First-principles data

gas-phase dissociative electron attachment e⁻ + GaMe(OtBu) → Ga(OtBu) + CH3⁻ by r2SCAN-D4//ωB97X-D3(BJ) (remark: not checked against measurements) -> thermochemical threshold energy at 0 K 1.05 eV
loss of Cl⁻ from SiCl₂BrI on gas-phase electron attachment to leave neutral SiClBrI by B2GP-PLYP-D3(BJ)//ωB97X-D3(BJ) (remark: not checked against measurements) -> thermochemical threshold energy at 0 K 0.89 eV
gas-phase dissociative electron attachment e⁻ + Ir(Me-amd)(CO)2 → Ir(CO)2 + Me-amd⁻, Me-amd: N,N'-dimethylacetamidinato by B2GP-PLYP-D3(BJ)//ωB97X-D3(BJ) (remark: not checked against measurements) -> thermochemical threshold energy at 0 K 2.90 eV
the gas-phase ion-pair formation e⁻ + MoO2H → Mo(O)H⁺ + O⁻ + e⁻ by r2SCAN-D4//ωB97X-D3(BJ) (remark: not checked against measurements) -> thermochemical threshold energy at 0 K 13.20 eV
gas-phase ion-pair formation e⁻ + Mo(CO)3(PMe3) → Mo(CO)2(PMe3)⁻ + CO⁺ + e⁻ by PBE0-D3(BJ)//ωB97X-D3(BJ) (remark: not checked against measurements) -> thermochemical threshold energy at 0 K 15.18 eV
electron-impact fragmentation of AsHCl₂ gas into the cation AsCl₂⁺ and the atomic anion H⁻ by B2GP-PLYP-D3(BJ)//ωB97X-D3(BJ) (remark: not checked against measurements) -> thermochemical threshold energy at 0 K 10.76 eV
loss of I⁻ from CHClBrI on gas-phase electron attachment to leave neutral CHClBr by B2GP-PLYP-D3(BJ)//ωB97X-D3(BJ) (remark: not checked against measurements) -> thermochemical threshold energy at 0 K -1.03 eV
the gas-phase dissociative electron attachment e⁻ + H2CS → HCS + H⁻ by B2GP-PLYP-D3(BJ)//ωB97X-D3(BJ) (remark: not checked against measurements) -> thermochemical threshold energy at 0 K 3.30 eV
the gas-phase ion-pair formation e⁻ + SiH3(OtBu) → SiH2(OtBu)⁺ + H⁻ + e⁻ by r2SCAN-D4//ωB97X-D3(BJ) (remark: not checked against measurements) -> thermochemical threshold energy at 0 K 9.81 eV
loss of O⁻ from AlO(OH) on gas-phase electron attachment to leave neutral Al(OH) by r2SCAN-D4//ωB97X-D3(BJ) (remark: not checked against measurements) -> thermochemical threshold energy at 0 K 3.04 eV
gas-phase dissociative electron attachment e⁻ + TiCl3(NEtMe) → TiCl3 + NEtMe⁻ by r2SCAN-D4//ωB97X-D3(BJ) (remark: not checked against measurements) -> thermochemical threshold energy at 0 K 2.68 eV
Mo(NH₃)⁻ + CO⁺ ion-pair channel of gas-phase Mo(CO)(NH₃) under electron impact by PBE0-D3(BJ)//ωB97X-D3(BJ) (remark: not checked against measurements) -> thermochemical threshold energy at 0 K 15.20 eV
loss of F⁻ from CF₃SH on gas-phase electron attachment to leave neutral CF₂SH, parent molecule: trifluoromethanethiol by PBE0-D3(BJ)//ωB97X-D3(BJ) (remark: not checked against measurements) -> thermochemical threshold energy at 0 K 1.79 eV
electron-impact fragmentation of ZnFBr gas into the cation ZnBr⁺ and the atomic anion F⁻ by ωB97M-V//ωB97X-D3(BJ) (remark: not checked against measurements) -> thermochemical threshold energy at 0 K 10.44 eV
gas-phase dissociative electron attachment e⁻ + W(O)Me → WO + CH3⁻ by CCSD(T)//ωB97X-D3(BJ) (remark: not checked against measurements; a ground state's spin is unsure) -> thermochemical threshold energy at 0 K 2.48 eV
gas-phase reaction e + BF₂Br → BF₂ + Br⁺ + 2e by r2SCAN-D4//ωB97X-D3(BJ) (remark: not checked against measurements) -> thermochemical threshold energy at 0 K 16.14 eV
dissociative electron capture by GeBr yielding Ge⁻ + Br in the gas phase by CCSD(T)//ωB97X-D3(BJ) (remark: not checked against measurements) -> thermochemical threshold energy at 0 K 2.14 eV
gas-phase dissociative electron attachment e⁻ + GeMe3(Me-amd) → GeMe2(Me-amd)⁻ + CH3, Me-amd: N,N'-dimethylacetamidinato by B2GP-PLYP-D3(BJ)//ωB97X-D3(BJ) (remark: not checked against measurements) -> thermochemical threshold energy at 0 K 1.70 eV
loss of Br⁻ from RuBr(CO)₂ on gas-phase electron attachment to leave neutral Ru(CO)₂ by CCSD(T)//ωB97X-D3(BJ) (remark: not checked against measurements) -> thermochemical threshold energy at 0 K 0.04 eV
production of OH⁻ plus ZrF₂(OH) by dissociative attachment of a free electron to vapor-phase ZrF₂(OH)₂ by r2SCAN-D4//ωB97X-D3(BJ) (remark: not checked against measurements) -> thermochemical threshold energy at 0 K 3.75 eV
gas-phase dissociative ionization e⁻ + ZnCl(acac) → Zn(acac) + Cl⁺ + 2 e⁻, acac: acetylacetonato by PBE0-D3(BJ)//ωB97X-D3(BJ) (remark: not checked against measurements) -> thermochemical threshold energy at 0 K 17.52 eV
gas-phase dissociative electron attachment e⁻ + FeCpCl(CO)2 → FeCp(CO)2 + Cl⁻ by ωB97M-V//ωB97X-D3(BJ) (remark: not checked against measurements) -> thermochemical threshold energy at 0 K -0.51 eV
loss of H⁻ from BHBr on gas-phase electron attachment to leave neutral BBr by r2SCAN-D4//ωB97X-D3(BJ) (remark: not checked against measurements) -> thermochemical threshold energy at 0 K 2.38 eV
the gas-phase dissociative ionization e⁻ + SiH2(NiPr2) → SiH2⁺ + NiPr2 + 2 e⁻ by CCSD(T)//ωB97X-D3(BJ) (remark: not checked against measurements) -> thermochemical threshold energy at 0 K 12.01 eV
gas-phase dissociative electron attachment e⁻ + Ti(OMe)3(SMe) → Ti(OMe)3⁻ + SMe by r2SCAN-D4//ωB97X-D3(BJ) (remark: not checked against measurements) -> thermochemical threshold energy at 0 K 3.10 eV
SeOF⁻ formation by electron attachment to gas-phase SeO₂F with loss of a neutral oxygen atom by ωB97M-V//ωB97X-D3(BJ) (remark: not checked against measurements) -> thermochemical threshold energy at 0 K 0.60 eV
the gas-phase dissociative ionization e⁻ + MoCl(PMe3) → Mo(PMe3) + Cl⁺ + 2 e⁻ by CCSD(T)//ωB97X-D3(BJ) (remark: not checked against measurements; a ground state's spin is unsure) -> thermochemical threshold energy at 0 K 17.91 eV
gas-phase reaction e + SiCl₃(NCO) → SiCl₂(NCO) + Cl⁺ + 2e by B2GP-PLYP-D3(BJ)//ωB97X-D3(BJ) (remark: not checked against measurements) -> thermochemical threshold energy at 0 K 17.57 eV
gas-phase electron–ZrH₂Cl₂ collision process yielding the ZrHCl₂⁺ fragment ion, a neutral H atom and 2 free electrons by B2GP-PLYP-D3(BJ)//ωB97X-D3(BJ) (remark: not checked against measurements) -> thermochemical threshold energy at 0 K 10.55 eV
the gas-phase dissociative ionization e⁻ + GeOF2 → GeF2 + O⁺ + 2 e⁻ by PBE0-D3(BJ)//ωB97X-D3(BJ) (remark: not checked against measurements) -> thermochemical threshold energy at 0 K 16.64 eV
the gas-phase dissociative electron attachment e⁻ + SiH2BrI → SiHBrI⁻ + H by PBE0-D3(BJ)//ωB97X-D3(BJ) (remark: not checked against measurements) -> thermochemical threshold energy at 0 K 0.97 eV
electron-induced dipolar dissociation (DD) of an isolated WBr molecule into W⁺ and Br⁻ by ωB97M-V//ωB97X-D3(BJ) (remark: not checked against measurements; includes a large, rough spin-orbit shift) -> thermochemical threshold energy at 0 K 7.93 eV